Calculated properties

4H-carborundum, substitutional Sc impurity at the C site (Sc_{C}), 4H, h-site C, charge +3, 2 unpaired electrons, Sc off-site, interstitial-plus-vacancy-like, no free-carrier scattering, 1×10²⁰ cm⁻³ by HSE06 (partly with r²SCAN force constants) + T-matrix and Boltzmann transport (remark: the same calculation in r2SCAN missed its lab check on dopants that give free carriers; the defect's scattering is probably a little low; leaves out scattering by the defect's spin or reorientation; from a small supercell, whose images affect the defect strongly) => mean defect-induced phonon scattering rate at 2 THz 0.99 ns⁻¹, mean defect-induced phonon scattering rate at 3 THz 8.4 ns⁻¹, mean defect-induced phonon scattering rate at 4 THz 88 ns⁻¹, mean defect-induced phonon scattering rate at 6 THz 150 ns⁻¹, mean defect-induced phonon scattering rate at 8 THz 220 ns⁻¹, mean defect-induced phonon scattering rate at 12 THz 220 ns⁻¹